Calculated properties

compound, symmetry, method, volume per atom [Å³ per atom]
CdYCu4, F-43m, PET-MAD-S 1.6 (machine-learned potential), 15.2